## solid Pb(C12H28NP2Se2)2 (C12H28NP2Se2 has SMILES CC(C)P(=[Se])(N=P([Se-])(C(C)C)C(C)C)C(C)C), 4 formula units per primitive cell of the C2/c molecular crystal
r2SCAN+rVV10//rev-vdW-DF2 results
remark: the same calculation in rev-vdW-DF2 missed its lab check on differences between like compounds
static sublimation energy (no vibrations): 230.6 kJ/mol
sublimation enthalpy at 298 K (estimated as the static energy minus 2RT): 225.6 kJ/mol

## the sublimation 1/2 Al2(C5H10N)2(Me)4(s) → AlC7H16N(g) (C5H10N has SMILES [NH-]C1CCCC1), molecular crystal, space group P41212, 4 formula units per primitive cell
PBE0-D4//rev-vdW-DF2 results
remark: the same calculation in rev-vdW-DF2 missed its lab check on differences between like compounds
static sublimation energy (no vibrations): 181.5 kJ/mol
sublimation enthalpy at 298 K: 175.3 kJ/mol

## solid Sc(C5HMe4)3 (C5HMe4 has SMILES Cc1c(C)c(C)[cH-]c1C), hypothetical R$\bar{3}$ molecular crystal with 2 formula units in the primitive cell, packing taken from the Lu analog
r2SCAN-D4//rev-vdW-DF2 results
remark: the same calculation in rev-vdW-DF2 missed its lab check on differences between like compounds
static sublimation energy (no vibrations): 133.1 kJ/mol
sublimation enthalpy at 298 K: 127.8 kJ/mol
D4 dispersion part of the static sublimation energy: 91.7 kJ/mol

## solid Ru(C8H10)(acac)2 (C8H10 has SMILES C1=CC2C=CC1CC2), crystallizing as discrete molecules in P21, with Z = 8 for the primitive cell
r2SCAN-D4//rev-vdW-DF2 results
remark: the same calculation in rev-vdW-DF2 missed its lab check on differences between like compounds
static sublimation energy (no vibrations): 115.5 kJ/mol
sublimation enthalpy at 298 K (estimated as the static energy minus 2RT): 110.6 kJ/mol
D4 dispersion part of the static sublimation energy: 80.3 kJ/mol